crystal, system, method, remark, result
vacancy on the O sublattice at the 180° ferroelectric domain wall on (010) in polar orthorhombic (Pca2₁) HfO2, "with the tetragonal pattern kept and the polar layers in register, at -1% biaxial strain across the polar axis, charge 0, defect at (0.25, 0.75, 0.25) of the non-polar parent's cell, 3-fold O site, one defect per 53 Å² of wall, wall moving with oxygen staying in its cation tetrahedron", r²SCAN+rVV10, not checked against measurements, "migration barrier for the domain-wall step through the defect, easier direction 0.088 eV; migration barrier for the domain-wall step through the defect, harder direction 0.088 eV; maximum cumulative energy rise as the domain wall passes the defect, easier direction 0.283 eV; overall DW propagation barrier across the defect site (harder direction) 0.283 eV; domain-wall motion barrier without the defect, for the same wall area 0.213 eV"
Fe substituting for Ti with an associated O vacancy at the (100) 180° domain wall in the tetragonal phase of BaTiO3, "SrTiO3-clamped a and b, pair at (0.5, 0.5, 0.5) and (0.5, 0, 0.5) of nonpolar parent cell, total charge +1, DW area 65 Å²/pair, moving DW kept flat", r²SCAN+rVV10, "not checked against measurements; sensitive to the k-mesh; uncorrected for its images' field, which can attract the wall", "migration barrier for the domain-wall step through the defect, easier direction 0.176 eV; migration barrier for the domain-wall step through the defect, harder direction 0.176 eV; maximum cumulative energy rise as the domain wall passes the defect, easier direction 0.304 eV; overall DW propagation barrier across the defect site (harder direction) 0.304 eV"